Calculations on strontium arsenide (Sr2As) (space group R-3m) with phonons alone in r2SCAN, at 300 K yield an electronic mean free path ℓ at T = 300 K calculated with r²SCAN of 8.2 nm.
With phonons alone in r2SCAN, at 300 K, we obtain for BC2Sc2 (space group I4/mmm) an electronic mean free path ℓ at T = 300 K calculated with r²SCAN of 8.0 nm.
With phonons alone in r2SCAN, at 300 K, we obtain for the Li-Ag-Al compound LiAg2Al5 (space group R-3m) an electronic mean free path ℓ at T = 300 K calculated with r²SCAN of 14.5 nm.
Calculations on dirhodium phosphide (space group Fm-3m) with phonons alone in r2SCAN, at 300 K yield an electronic mean free path ℓ at T = 300 K calculated with r²SCAN of 24.8 nm.
Calculations on yttrium copper silicide (YCu2Si2) (space group I4/mmm) with phonons alone in r2SCAN, at 300 K yield an electronic mean free path ℓ at T = 300 K calculated with r²SCAN of 17.6 nm.
With phonons alone in r2SCAN, at 300 K, we obtain for lithium tantalum boride (Li4TaB4) (space group P-3m1) an electronic mean free path ℓ at T = 300 K calculated with r²SCAN of 13.9 nm.
Calculations on strontium gold germanide (SrAuGe) (space group P-6m2) with phonons alone in r2SCAN, at 300 K yield an electronic mean free path ℓ at T = 300 K calculated with r²SCAN of 5.4 nm.
With phonons alone in r2SCAN, at 300 K, we obtain for C6K2PdSb2 (space group P-3m1) an electronic mean free path ℓ at T = 300 K calculated with r²SCAN of 12.6 nm.
With phonons alone in r2SCAN, at 300 K, we obtain for beta-tantalum heminitride an electronic mean free path ℓ at T = 300 K calculated with r²SCAN of 6.1 nm.
Calculations on the Na-Mg-Cd-In compound NaMg2CdIn2 (space group P4/mmm) with phonons alone in r2SCAN, at 300 K yield an electronic mean free path ℓ at T = 300 K calculated with r²SCAN of 12.8 nm.
With phonons alone in r2SCAN, at 300 K, we obtain for AcGe2NiSi (space group I4mm) an electronic mean free path ℓ at T = 300 K calculated with r²SCAN of 15.3 nm.
With phonons alone in r2SCAN, at 300 K, we obtain for the Lu-Mg-In compound LuMgIn2 (space group P4/mmm) an electronic mean free path ℓ at T = 300 K calculated with r²SCAN of 20.2 nm.
With phonons alone in r2SCAN, at 300 K, we obtain for the Th-Au-Sn compound ThAuSn (space group P3m1) an electronic mean free path ℓ at T = 300 K calculated with r²SCAN of 5.1 nm.
With phonons alone in r2SCAN, at 300 K, we obtain for cesium rhodium germanide (CsRhGe) (space group P4/nmm) an electronic mean free path ℓ at T = 300 K calculated with r²SCAN of 10.4 nm.
Calculations on the Li-Pd-In compound LiPdIn2 (space group Fm-3m) with phonons alone in r2SCAN, at 300 K yield an electronic mean free path ℓ at T = 300 K calculated with r²SCAN of 13.6 nm.
Calculations on L12 Ga3Sc (space group Pm-3m) with phonons alone in r2SCAN, at 300 K yield an electronic mean free path ℓ at T = 300 K calculated with r²SCAN of 8.2 nm.